Calculations on a 2-atom Ti cluster on monolayer WSe2 (lowest form found, unreacted with the surface) with rev-vdW-DF2 (remark: the same calculation in r2SCAN+rVV10 missed its lab check) yield an energy gain per atom on clustering of isolated adatoms (positive if clustering is favorable) of 0.65 eV, an E_detach (one atom to an isolated adatom) of 1.31 eV, an excess energy per atom relative to the bulk metal of 2.96 eV and a mean adsorption energy per atom relative to free atoms (positive = exothermic) of 2.43 eV.

Calculations on a 3-atom W cluster on Cu(111) (lowest form found, unreacted with the surface) with RPBE (remark: the same calculation in r2SCAN+rVV10 missed its lab check) yield an energy gain per atom on clustering of isolated adatoms (positive if clustering is favorable) of 2.31 eV, an E_detach (one atom to an isolated adatom) of 3.74 eV, an excess energy per atom relative to the bulk metal of 2.73 eV and a mean adsorption energy per atom relative to free atoms (positive = exothermic) of 4.93 eV.

With rev-vdW-DF2, we obtain for Al_4 on α-Al2O3(0001) with 15.3 μ-OH per nm² (hydroxylated surface) (best structure from the search, no reaction with the substrate) (remark: the same calculation in r2SCAN+rVV10 missed its lab check; may include a change of the surface itself; a cluster changed between flat and heaped in this method; the flat form isn't level) an energy gain per atom on clustering of isolated adatoms (positive if clustering is favorable) of 0.84 eV, an excess energy per atom relative to the bulk metal of 1.28 eV, a mean adsorption energy per atom relative to free atoms (positive = exothermic) of 2.07 eV and a dissociation energy into adsorbed 2-atom and 2-atom clusters of 2.44 eV.

With r2SCAN+rVV10, we obtain for Co4/Pt(111) (best structure from the search, no reaction with the substrate) (remark: this method missed its lab check; includes a change of the slab's own moment; the program warned about an electronic state) an energy gain per atom on clustering of isolated adatoms (positive if clustering is favorable) of 0.20 eV and an E_detach (one atom to an isolated adatom) of 0.22 eV.

Calculations on 2 Pd atoms clustered on an α-cristobalite SiO2(101) surface having 4.9 single surface hydroxyls (one OH per Si) per nm² (best structure from the search, no reaction with the substrate) with rev-vdW-DF2 (remark: the same calculation in r2SCAN+rVV10 missed its lab check) yield an energy gain per atom on clustering of isolated adatoms (positive if clustering is favorable) of 0.26 eV, an E_detach (one atom to an isolated adatom) of 0.53 eV, an excess energy per atom relative to the bulk metal of 2.61 eV and a mean adsorption energy per atom relative to free atoms (positive = exothermic) of 1.42 eV.

Calculations on a 3-atom Ru cluster on bare β-Si3N4(0001) (lowest form found, unreacted with the surface) with DFT (PBEsol) (remark: the same calculation in r2SCAN+rVV10 missed its lab check; the surface is metastable, as it has a lower form) yield an energy gain per atom on clustering of isolated adatoms (positive if clustering is favorable) of 0.43 eV, an E_detach (one atom to an isolated adatom) of 0.77 eV, an excess energy per atom relative to the bulk metal of 1.21 eV and a mean adsorption energy per atom relative to free atoms (positive = exothermic) of 6.56 eV.

With r2SCAN+rVV10, we obtain for Ta_3 on ML 1T-PtSe2 (best structure found, including reacted configurations) (remark: this method missed its lab check; an atom lies within the surface; it reacts with the surface, and a lower structure may well be missing) an energy gain per atom on clustering of isolated adatoms (positive if clustering is favorable) of 1.10 eV, an excess energy per atom relative to the bulk metal of -0.23 eV and a mean adsorption energy per atom relative to free atoms (positive = exothermic) of 8.54 eV.

Calculations on Au_6 cluster on the clean Ta-terminated θ-TaN(0001) surface (best structure from the search, no reaction with the substrate) with RPBE (remark: the same calculation in r2SCAN+rVV10 missed its lab check; a larger cell may hold a lower, longer shape) yield an energy gain per atom on clustering of isolated adatoms (positive if clustering is favorable) of -0.19 eV, an E_detach (one atom to an isolated adatom) of -0.28 eV, an excess energy per atom relative to the bulk metal of -0.98 eV, a mean adsorption energy per atom relative to free atoms (positive = exothermic) of 3.43 eV, a dissociation energy into adsorbed 4-atom and 2-atom clusters of -0.44 eV and a dissociation energy into adsorbed 3-atom and 3-atom clusters of -0.57 eV.

With rev-vdW-DF2, we obtain for cluster of 6 Cu atoms on Si(110) terminated by a single H on each top Si atom (best structure from the search, no reaction with the substrate) (remark: the same calculation in r2SCAN+rVV10 missed its lab check; a larger cell may hold a lower, longer shape; rests on an intact structure that is metastable against reacting with the surface) an energy gain per atom on clustering of isolated adatoms (positive if clustering is favorable) of 0.91 eV, an E_detach (one atom to an isolated adatom) of 1.75 eV, an excess energy per atom relative to the bulk metal of 1.35 eV, a mean adsorption energy per atom relative to free atoms (positive = exothermic) of 2.25 eV, a dissociation energy into adsorbed 4-atom and 2-atom clusters of 1.57 eV and a dissociation energy into adsorbed 3-atom and 3-atom clusters of 2.15 eV.

Calculations on Sb_4 on β-Mo2N-structured tetragonal W2N(001), bare surface (best structure from the search, no reaction with the substrate) with r2SCAN+rVV10 (remark: this method missed its lab check; the slab's magnetism may be an artefact; the surface is metastable, as it has a lower form) yield an energy gain per atom on clustering of isolated adatoms (positive if clustering is favorable) of -0.67 eV, an E_detach (one atom to an isolated adatom) of -0.22 eV, a mean adsorption energy per atom relative to free atoms (positive = exothermic) of 4.45 eV and a dissociation energy into adsorbed 2-atom and 2-atom clusters of 1.93 eV.

With DFT (PBEsol), we obtain for a 6-atom Mo cluster on bare ZrN(100) (lowest form found, unreacted with the surface) (remark: the same calculation in r2SCAN+rVV10 missed its lab check) an energy gain per atom on clustering of isolated adatoms (positive if clustering is favorable) of 1.74 eV, an E_detach (one atom to an isolated adatom) of 2.08 eV, an excess energy per atom relative to the bulk metal of 1.76 eV, a mean adsorption energy per atom relative to free atoms (positive = exothermic) of 5.36 eV, a dissociation energy into adsorbed 4-atom and 2-atom clusters of 1.88 eV and a dissociation energy into adsorbed 3-atom and 3-atom clusters of 3.30 eV.

Calculations on an adsorbed Ag 2-mer on O-modified Ru(0001) (2×2 adlayer, θ = 1/4, hcp threefold sites) (best structure from the search, no reaction with the substrate) with RPBE (remark: the same calculation in r2SCAN+rVV10 missed its lab check) yield an energy gain per atom on clustering of isolated adatoms (positive if clustering is favorable) of 0.00 eV, an E_detach (one atom to an isolated adatom) of 0.00 eV, an excess energy per atom relative to the bulk metal of 0.33 eV and a mean adsorption energy per atom relative to free atoms (positive = exothermic) of 1.68 eV.